DFT results

- gas-phase reaction SnH2Et2 → SnH2Et + Et: ωB97M-V//PBE0-D3(BJ) reaction enthalpy for bond cleavage at 298 K 269.6 kJ/mol, Gibbs free energy change of the reaction at 298 K and 1 bar 212 kJ/mol, Gibbs free energy change of the reaction at 500 K and 1 bar 172 kJ/mol, Gibbs free energy change of the reaction at 700 K and 1 bar 132 kJ/mol